DFT results

Crystal	Space group	Case	Method	Remark	Result
SrTa4O11	P6322	-	r²SCAN+D3(BJ)-ATM	-	calculated widest gap near the Fermi level 4.075 eV; calculated gap between filled and empty levels 4.075 eV
orthorhombic AgTaSe2S	Cmc21	-	PET-OMAD-S (machine-learned potential)	-	formation energy -0.6 eV per atom
Ag6ZnSn2	Immm	(110) surface, 5.7 Å film	DFT (PBEsol)	-	calculated band gap 0.0 eV
YScAuAg	P4mm	-	r²SCAN+SOC	-	formation energy -0.6 eV per atom
V3Mo2Rh	P4/mmm	(110) surface, 8.6 Å film	DFT (r2SCAN)	-	density of states within about 0.2 eV of the Fermi level 1.076 states/eV per atom
rhombohedral Sr2IrZn	R3m	(11-20) slab, 10.8 Å thick layer	vdW-DF	doubtful: it includes the strain energy of another functional's geometry	surface energy 0.8 J/m²
orthorhombic YMnSi	Pnma	-	WC	-	density of states within about 0.4 eV of the Fermi level 0.812 states/eV per atom; largest spin moment on one atom 3.100 μB
tetragonal ZrCoCu2	I4/mmm	(100) slab, 3.6 Å thick layer	DFT (r2SCAN)	-	work function 3.6 eV
cubic Y3AlN	Pm-3m	point defect Pb(Al), substitution level 1/7	hybrid DFT (HSE06)	-	density of states within about 0.4 eV of the Fermi level 0.362 states/eV per atom
rhombohedral Bi2Se3	-	vanadium substituting for Bi, substitution level 1/14	DFT (r2SCAN)	doubtful: the run may have ended in a false, metastable or unconverged electronic or spin state	largest spin moment on one atom 2.161 μB
orthorhombic YScSb2	Pmmn	(001) slab, 8.4 Å thick layer	hybrid DFT (HSE06)	doubtful: it includes the strain energy of another functional's geometry	surface energy 1.1 J/m²
orthorhombic MgNiSi	Pnma	point defect Cu(Ni), substitution level 1/8	hybrid DFT (HSE06)	-	density of states within about 0.4 eV of the Fermi level 0.284 states/eV per atom
Ga3Al4BN8	Cm	Pb substituting for Ga (site 2 of 2), 1 in 12	DFT (LDA)	-	net spin moment of the cell 0.994 μB; largest spin moment on one atom 0.343 μB
CsGaSe2	C2	P substituting for Se (6-fold site), 1 in 16	DD-r²SCANH	doubtful	calculated widest gap near the Fermi level 2.757 eV
Sc2Ga3AlN6	P2/m	neutral N vacancy (next to 2 Al, 2 Ga and 2 Sc), 24-atom cell	DFT (r2SCAN)	-	mean outward shift of the defect site's first shell of neighbours 0.019 Å; largest shift of a host atom 0.265 Å
monoclinic Hf3TiS2Se6	C2	-	vdW-DF-C09	doubtful: it includes the strain energy of another functional's geometry	formation energy -1.4 eV per atom